Calculated properties

r²SCAN+rVV10 run on Br-doped γ-InSe (space group R3m), 2% Br on the Se sublattice, 3.4×10²⁰ cm⁻³, bulk layered crystal, periodic array of neutral dopants, site beside 3 In (in its layer's upper half, along z), at the undoped r2SCAN+rVV10 lattice, site symmetry 3m (remark: not checked against measurements; another form is close in energy, and other methods may prefer it) finished: mean nearest-neighbor distance of Br = 2.826 Å, displacement of Br from the lattice site = 0.11 Å, mean nearest-neighbor distance of the replaced atom in the undoped host = 2.645 Å